First-principles data

We ran DFT (PBEsol) on a neutral Te vacancy (VTe) (site 2 of 2) in monoclinic Y6Si2PTe3 (space group No. 12) (36-atom cell, from the pure elements) and found that its E_form is 3.77 eV.
We ran r²SCAN+D3(BJ) on a neutral vanadium vacancy (Vac_V) (site 2 of 2) in hexagonal V2W (space group No. 194) (36-atom cell, V-rich) and found that its E_form is 2.79 eV.
When a neutral Ga vacancy (VGa) in trigonal Sc3Rh2PdGa3 (space group No. 157) (27-atom cell, from the pure elements) is calculated with PET-OMat-S (machine-learned potential), the E_form is 1.93 eV.
When a neutral Bi vacancy in PtPd9Bi2 (space group P4/mmm) (24-atom cell, from the pure elements) is calculated with DFT (PBEsol), the E_form is 2.81 eV.
We ran DFT (r2SCAN) on a neutral native Sn interstitial (Sn_i) in monoclinic PdSnTe4 (space group No. 10) (24-atom cell, from the pure elements) and found that its E_form is 1.08 eV.
When a neutral C interstitial in TiPtSi (space group Pnma) (24-atom cell, from the pure elements) is calculated with r²SCAN+SOC (remark: doubtful: it includes the strain energy of another functional's geometry), the E_form is 2.12 eV.
We ran PET-OMAD-S (machine-learned potential) on a neutral Ru-on-Ti antisite (RuTi) (next to 4 Mo and 4 Ru) in tetragonal Ti4MoRu3 (space group No. 123) (32-atom cell, from the pure elements) and found that its E_form is 0.92 eV.
When a neutral F vacancy (VF) (site 1 of 2) in rhombohedral K5F4Cl (space group No. 166) (40-atom cell, from the pure elements) is calculated with r²SCAN+rVV10, the E_form is 6.59 eV.